First-principles data

the study of adsorption in HSE06+D4 (starting from r2SCAN+rVV10's structures) gives the (11-20) surface plane of Br3Cl3TaTl (R3m, rhombohedral) an E_ads of CO (HSE06+D4) of -0.18 eV.

the study of adsorption in HSE06+D4 (starting from r2SCAN's structures) gives the (31-2) surface plane of C4Ta2Ti3 (C2/m, monoclinic) an E_ads of CO (HSE06+D4) of -2.90 eV.

the study of adsorption in HSE06+D4 (starting from r2SCAN+rVV10's structures) predicts that the (001) surface of Hg3BeTe4 (I-42m) (slab: large) has an E_ads of CO (HSE06+D4) of -0.17 eV.

the study of adsorption in HSE06+D4 (starting from r2SCAN's structures) predicts that the (010) surface of Sc5Zr4N10 (C2/m) has an E_ads of CO (HSE06+D4) of -1.53 eV.

the study of adsorption in HSE06+D4 (starting from r2SCAN's structures) gives the (110) surface plane of chalcopyrite As2BeSi (I-42d, tetragonal) an E_ads of CO (HSE06+D4) of -0.92 eV.

the study of adsorption in HSE06+D4 (starting from r2SCAN+rVV10's structures) gives the (110) surface plane of RuSbTa (F-43m, cubic) an E_ads of CO (HSE06+D4) of -2.42 eV.

the study of adsorption in HSE06+D4 (starting from r2SCAN's structures) gives the (010) surface of Gd4Al4O11 (Pm) an E_ads of CO (HSE06+D4) of -1.95 eV.

the study of adsorption in HSE06+D4 (starting from r2SCAN's structures) predicts that the (110) surface of Ga8As7P (F-43m) (remark: on one of two sides that nearly tie) has an E_ads of CO (HSE06+D4) of -0.46 eV.

the study of adsorption in HSE06+D4 (starting from r2SCAN's structures) gives the (10-10) surface plane of Cl9Cs3Mo2 (P63/mmc, hexagonal) an E_ads of CO (HSE06+D4) of -0.18 eV.

the study of adsorption in HSE06+D4 (starting from r2SCAN+rVV10's structures) predicts that the (100) surface of Ag3InF7 (Cm) has an E_ads of CO (HSE06+D4) of -0.59 eV.

the study of adsorption in HSE06+D4 (starting from r2SCAN+rVV10's structures) gives the (010) surface plane of AgSn2Te3 (Immm, orthorhombic) an E_ads of CO (HSE06+D4) of -0.15 eV.

the study of adsorption in HSE06+D4 (starting from r2SCAN's structures) gives the (101) surface plane of MgO6Pa2 (Immm, orthorhombic) an E_ads of CO (HSE06+D4) of -0.48 eV.

the study of adsorption in HSE06+D4 (starting from r2SCAN+rVV10's structures) predicts that the (10-1) surface plane of Nb2Se9 (P-1, triclinic) has an E_ads of CO (HSE06+D4) of -0.30 eV.

the study of adsorption in HSE06+D4 (starting from r2SCAN's structures) predicts that the (001) surface plane of Ba2FInO3 (P4/nmm, tetragonal) has an E_ads of CO (HSE06+D4) of -0.19 eV.

the study of adsorption in HSE06+D4 (starting from r2SCAN+rVV10's structures) predicts that the (101) surface plane of Br4Cl2Rb2Tc (I4/mmm, tetragonal) has an E_ads of CO (HSE06+D4) of -0.20 eV.

the study of adsorption in HSE06+D4 (starting from r2SCAN's structures) gives the (100) surface plane of Ba2CaMoO6 (Fm-3m, cubic) an E_ads of CO (HSE06+D4) of -0.44 eV.

the study of adsorption in HSE06+D4 (starting from r2SCAN's structures) gives the (0001) surface of Sc4InN3 (P63/mmc) an E_ads of CO (HSE06+D4) of -3.17 eV.

the study of adsorption in HSE06+D4 (starting from r2SCAN+rVV10's structures) gives the (111) surface of Cs2SiCl6 (Fm-3m) an E_ads of CO (HSE06+D4) of -0.16 eV.

the study of adsorption in HSE06+D4 (starting from r2SCAN's structures) gives the (110) surface plane of Ga2SnTe (I-42d, tetragonal) an E_ads of CO (HSE06+D4) of -0.38 eV.

the study of adsorption in HSE06+D4 (starting from r2SCAN+rVV10's structures) predicts that the (001) surface plane of Au2S2SiTe (Fmmm, orthorhombic) has an E_ads of CO (HSE06+D4) of -0.16 eV.

the study of adsorption in HSE06+D4 (starting from r2SCAN+rVV10's structures) predicts that the (110) surface of MgTe (F-43m) (slab: large) has an E_ads of CO (HSE06+D4) of -0.52 eV.

the study of adsorption in HSE06+D4 (starting from r2SCAN's structures) gives the (110) surface plane of Ge2NiRh (Pmc21, orthorhombic) an E_ads of CO (HSE06+D4) of -1.51 eV.

the study of adsorption in HSE06+D4 (starting from r2SCAN's structures) predicts that the (001) surface plane of AgHfPt2 (Pmmn, orthorhombic) has an E_ads of CO (HSE06+D4) of -1.08 eV.

the study of adsorption in HSE06+D4 (starting from r2SCAN+rVV10's structures) gives the (0001) surface plane of ErNaP2S6 (P-31c, trigonal) (slab: large) an E_ads of CO (HSE06+D4) of -0.10 eV.